Computed values

Q: What does LAK on r2SCAN geometries give for an In atom (bonded to 6 O; 3.40 Å from the defect) at interstitial H (charge -1; as a hydroxyl; nearest metals Zn at 2.3 Å, Ga at 2.3 Å, In at 2.6 Å, Ga at 2.7 Å and Ga at 3.2 Å) in amorphous InGaZnO4 (remark: such values missed their lab check, which had only other elements; a learned potential made the glass; it may ionize in a larger cell; metals trap two of the electrons, and in HSE06 such forms are almost never as stable as charge +1; includes a lasting rearrangement of the glass)?
A: The quadrupole coupling C_Q of ¹¹⁵In is 239 MHz.